Simulation summary

Task: estimate the r2SCAN on HSE06 geometries result for Ge on Al's site next to Y on Al's site in alpha-Al2O3 in R-3c (charge 0, spin 1/2, about C3 symmetry) (remark: this charge is never the stable one).
Answer: total net spin on aluminum atoms 0.02 electrons, total net spin on germanium atoms 0.39 electrons, total net spin on oxygen atoms 0.59 electrons and total net spin on yttrium atoms 0.00 electrons